Compound & Symmetry & Method & Mean interband ε2 from 800 to 2500 nm \\
\hline
LaMgZn$_2$ & #225 & r2SCAN meta-GGA & 20 \\